According to r²SCAN+rVV10, tetragonal Y5GeBi4 (space group No. 87) has a nearest neighbours (Y–Ge) of 2.94 Å and a nearest neighbours (Y–Bi) of 3.11 Å.

At the r²SCAN level, SrCaSi2 (space group Amm2) shows a nearest neighbours (Si–Si) of 2.46 Å, a nearest neighbours (Ca–Si) of 3.15 Å and a nearest neighbours (Sr–Si) of 3.19 Å.

According to r²SCAN+rVV10, monoclinic Cs3KBi2O5 (space group No. 8) has a nearest neighbours (Bi–O) of 2.02 Å, a nearest neighbours (K–O) of 2.64 Å and a nearest neighbours (Cs–O) of 2.94 Å.

At the r²SCAN level, orthorhombic ZrPd3Au2 (space group No. 65) shows a nearest neighbours (Zr–Pd) of 2.82 Å and a nearest neighbours (Pd–Au) of 2.83 Å.